DFT results

1. Al$_{3}$In$_{2}$N$_{5}$ (C2), neutral nitrogen monovacancy (next to 2 Al and 2 In), 30-atom supercell: HSE06 calculated largest gap near E$_{F}$ 2.781 eV, calculated energy gap between occupied and unoccupied states 0.000 eV